Calculated properties

Co3NbP4O16 (space group #6) | r2SCAN+U | shear modulus: 41.9 GPa | Young's modulus: 99.2 GPa | Poisson ratio: 0.18 | density: 3.78 g/cm³ | hydrostatic bulk modulus: 51.9 GPa | universal anisotropy index: 0.54
Ga2SeS2 (space group Cc) | r2SCAN with spin–orbit coupling | valence spin splitting: 12 meV | conduction spin splitting: 0.00 meV | conduction spin splitting coefficient α: 0.18 eV Å
(C6H4O2)(C6I2F4) (space group #2) | r2SCAN+rVV10 | mean Bader basin volume (C): 9.4 Å³ | mean Bader basin volume (H): 6.4 Å³ | mean Bader basin volume (O): 17.1 Å³ | mean Bader basin volume (I): 42.5 Å³ | mean Bader basin volume (F): 15.1 Å³
Au2Y6Se3S (space group #12) | r2SCAN | absorption of a small sphere in water (400 to 700 nm): 28 μm²/μm³ | absorption of a small sphere in water (700 to 1350 nm): 9.1 μm²/μm³
NbSeSBr2 (space group #2) | r2SCAN+rVV10 | volume: 25.4 Å³ per atom
Pb8Te (space group #139) | r2SCAN | interband ε2 (3 eV): 15 | interband ε2 (5 eV): 2.5
GaGeI (space group #63) | r2SCAN+rVV10 | formation energy: -0.28 eV per atom
VTiTlCl6 (space group #15) | r2SCAN+U+rVV10 | field gradient Vzz (Tl): -6.42 ×10²¹ V/m² | field gradient's asymmetry (Tl): 0.24 | field gradient Vzz (Ti): 8.89 ×10²¹ V/m² | field gradient's asymmetry (Ti): 0.15 | quadrupole coupling size (Ti): 53.1 MHz | highest NQR line (Ti): 11.4 MHz
CoFe2 (space group #11) | r2SCAN | volume: 11.4 Å³ per atom
RhCoTi2As2 (space group #6) | r2SCAN | mean Bader basin volume (Ti): 10.2 Å³ | mean Bader basin volume (Co): 13.8 Å³ | mean Bader basin volume (Rh): 18.8 Å³ | mean Bader basin volume (As): 20.2 Å³
Ga2ZnRh2Mg (space group #164) | r2SCAN | colour CIELAB (L*): 75 | colour CIELAB (a*): -3 | colour CIELAB (b*): 5 | colour CIELAB (C*): 6
AuPdLa2Ge2 (space group #187) | r2SCAN | interband ε2 (3 eV): 9.8 | interband ε2 (5 eV): 8.3